First-principles data

PBEsol+DMFT at 600 K gives MnBaO₂ (Pnma, orthorhombic) a magnetic ions' share of the states at the poorer edge of the gap by DMFT, taken as 0 if there is no gap or a wide band sets it of 26 %.

r2SCAN+U gives InPtFeO₅ (P2/m, monoclinic) a largest atomic moment of 3.75 μB, a magnetisation of 0.00 T and a lead of parallel spins over the best other order of -139 meV per magnetic atom.

r2SCAN meta-GGA gives RhV₈ (I4/mmm, tetragonal) an energy of formation of -0.19 eV/atom.

r2SCAN+rVV10 predicts that RhFeLa₂Te₆ (P2₁/c, monoclinic) has a net moment of 0.00 μB/atom.

r2SCAN meta-GGA gives the BaCsAs (211) surface (F4̄3m, cubic) (remark: may be polar) a surface energy of 0.32 J/m2.

r2SCAN+rVV10 gives Zr₃B₂P₈O₂₄F₁₀ (P1̄, triclinic) a density of 2.94 g/cm³, an energy above competing phases of 30 meV/atom and a cohesive energy of 5.76 eV/atom.

r2SCAN meta-GGA gives B28C3 (P1) a net moment of 0.00 μB/atom.

r2SCAN+rVV10 gives NbSn2Bi (Pbcm) a density of 9.08 g/cm³, an energy above competing phases of 84 meV/atom, a cohesive energy of 4.10 eV/atom and a states at Fermi level of 0.27 per eV per atom.